Calculated properties

* KNaZnO2 (space group C2/c): DFT-r2SCAN nearest-neighbour Zn–O distance 1.97 Å, nearest-neighbour Na–O distance 2.25 Å, nearest-neighbour K–O distance 2.76 Å
* Ba₄ScPu₃O₁₂ (barium scandium plutonium oxide) (space group #229): DFT-r2SCAN atomic volume 16.1 A^3/atom